Simulation summary

Formula & Symmetry & System & Functional & Remark & Result \\
\hline
diamond cubic Si & Fd$\bar{3}$m, cubic & substitutional N complexed with substitutional C (N$_\text{Si}$–C$_\text{Si}$), charge 0, C3v symmetry, local vibrational mode: the 2nd highest of 2, 2-fold degenerate & r2SCAN & - & Δω$_{harm}$ (¹⁴N → ¹⁵N at the defect N) -17.8 cm-1 \\
monoclinic Ga$_2$O$_3$ & - & H interstitial complexed with a C-for-O substitution (H$_\text{i}$–C$_\text{O}$), charge +3, at a 3-fold site of O, C1 but nearly Cs symmetry, local vibrational mode: the 4th highest of 5 & r2SCAN & its lab check passed, but had no case like this & ¹²C→¹³C isotope shift of the harmonic frequency for the defect's C atom -23.8 cm-1 \\